| Crystal | Case | Theory | Remark | Energy change on adsorption of the intact molecule (negative if bound) [eV] |
|---|---|---|---|---|
| amorphous HfO₂ surface with 6.7 F atoms per nm² | tricarbonyl(trimethylenemethane)ruthenium adsorbed on a full inhibitor layer of aniline (bound by aniline → aniline*; 3.3 per nm²), surface cell area 1.19 nm² | optB88-vdW//r2SCAN+rVV10 | not checked against measurements; one patch of a glass that a learned potential made; the slab has a lower form | -0.77 |